Hf2TiGe2 (space group P4/mbm), neutral N interstitial, 30-atom cell, from the pure elements by DFT (r2SCAN) -> defect formation energy -3.19 eV
Mg3Y2Cu (space group R-3m), neutral Mg-on-Cu antisite, 24-atom cell, from the pure elements by SOGGA11 -> defect formation energy 0.05 eV